* amorphous Ir45Ta55 with one Ir atom replaced by Mo, unweighted average over sites: PBEsol on r2SCAN geometries (remark: not checked against measurements; a learned potential made the glass; only 2 sites gave a value; sites were chosen for an easy hop of the host's atom) solute–vacancy binding energy for an adjacent Ir vacancy (positive = attraction) -0.16 eV
* Al5W in P6322, geometry optimized at the r²SCAN level: LAK average carrier speed at the Fermi level 8.40 ×10⁵ m/s
* gas-phase abstraction reaction of O atoms with SiH(CH3)3 to give Si(CH3)3 and OH: PBE0-D3(BJ)//ωB97X-D3(BJ) ΔH_r(T = 298 K) -47.9 kJ/mol
* Li–C pair (neutral atoms, isolated), lowest electronic state found, positive when C carries the partial positive charge: scalar-relativistic r2SCAN net electric dipole at a pair distance of 0.25 Å -1.26 D, net electric dipole at a pair distance of 0.3 Å -1.55 D, net electric dipole at a pair distance of 0.35 Å -1.83 D, net electric dipole at a pair distance of 0.4 Å -2.10 D, net electric dipole at a pair distance of 0.45 Å -2.36 D, net electric dipole at a pair distance of 0.5 Å -2.60 D
* the gas-phase ion-pair formation e⁻ + ZrI3 → ZrI2⁺ + I⁻ + e⁻: r2SCAN-D4//ωB97X-D3(BJ) (remark: not checked against measurements) thermodynamic threshold energy at 0 K 7.70 eV
* gaseous MoCl(OEt), name: chloro(ethoxo)molybdenum: B2GP-PLYP-D3(BJ)//ωB97X-D3(BJ) (remark: not checked against measurements) ionisation energy (vertical) 7.69 eV, adiabatic ionization potential 7.17 eV, adiabatic electron affinity (AEA) 1.40 eV, E(neutral) − E(anion) at the anion's equilibrium geometry 1.96 eV
* amorphous InGaZnO4 quenched at 270 K/ps, O atom (bonded to 1 In, 1 Ga and 1 Zn; 3.11 Å from the defect) at interstitial H (charge -1; as H on metal; nearest metals Ga at 1.6 Å, Ga at 2.0 Å, In at 2.6 Å, Zn at 3.5 Å and Zn at 3.5 Å): HSE06 on r2SCAN geometries (remark: such values missed their lab check; a learned potential made the glass; usually not the lowest form at this charge) C_Q (e²qQ/h) of ¹⁷O 4.83 MHz
* an interstitial N2 molecule in amorphous In-Ga-Zn oxide (In:Ga:Zn = 2:2:1), mean over sites beside voids, Fermi level at the conduction band minimum, against N2 gas: HSE06 (relaxed in HSE06) (remark: a learned potential made the glass; not checked against measurements; without dispersion) charged-state formation energy (q = 0) 1.20 eV